Calculated properties

Task: estimate the r2SCAN result for the Na_Cd–V_Cd center in zinc-blende cadmium telluride (charge -1) (remark: such values missed their lab check, which had only other elements).
Answer: Te 3d binding energy shift relative to defect-free bulk in the initial-state approximation (single atom 2.5 Å from the defect centre) 0.32 eV, initial-state Te 3d core-level binding-energy shift relative to the perfect crystal, averaged over 4 atoms 3.4 Å from the defect center -0.72 eV, initial-state Cd 3d core-level binding-energy shift relative to the perfect crystal, averaged over 2 atoms 3.9 Å from the defect center -0.44 eV, Te 3d binding energy shift relative to defect-free bulk in the initial-state approximation (single atom 4.2 Å from the defect centre) 0.41 eV, Te 3d binding energy shift relative to defect-free bulk in the initial-state approximation (single atom 4.5 Å from the defect centre) -0.37 eV and Te 3d binding energy shift relative to defect-free bulk in the initial-state approximation (single atom 4.7 Å from the defect centre) -0.70 eV